{"formula": "Li₄Mg₂Cd₂BiSb₃", "sg": "Fmm2", "xc": "HSE06", "remark": "doubtful: it includes the strain energy of another functional's geometry", "excess enthalpy over a mechanical mixture of P-4m2 Li₂MgCdBi₂ and P-4m2 Li₂MgCdSb₂ [meV atom⁻¹]": 0.890}